DFT results

Compound; System; Method; Remark; BDE(0 K) [eV]
cleavage of the GeF2–NH2 bond in gas-phase GeF2(NH2); -; ωB97M-V//ωB97X-D3(BJ); not checked against measurements; 1.28
the gas-phase dissociation CF3CH2OCF2CHF2 → CHF2CFOCH2CF3 + F; parent molecule: 1,1,2,2-tetrafluoroethyl 2,2,2-trifluoroethyl ether; PBE0-D3(BJ)//ωB97X-D3(BJ); not checked against measurements; 5.06
the gas-phase dissociation W(CO)4(N2) → W(CO)3(N2) + CO; -; r²SCAN-D4//ωB97X-D3(BJ); not checked against measurements; 2.05
the gas-phase dissociation RuHF3 → RuHF2 + F; -; PBE0-D3(BJ)//ωB97X-D3(BJ); "not checked against measurements; a ground state's spin is unsure"; 3.03
cleavage of the CH2CH2OH–OH bond in gas-phase HOCH2CH2OH; parent molecule: ethylene glycol; PBE0-D3(BJ)//ωB97X-D3(BJ); not checked against measurements; 3.92
gas-phase dissociation Ta(NMe2)5 → Ta(NMe2)4 + NMe2; -; PBE0-D3(BJ)//ωB97X-D3(BJ); not checked against measurements; 2.71
dissociation of Ir(O)H2 into IrH2 and O in the gas phase; -; r²SCAN-D4//ωB97X-D3(BJ); not checked against measurements; 4.95
the gas-phase dissociation Ru(chd)(CO) → Ru(chd) + CO; chd: 1,3-cyclohexadiene; ωB97M-V//ωB97X-D3(BJ); "not checked against measurements; far from the other functionals"; 2.11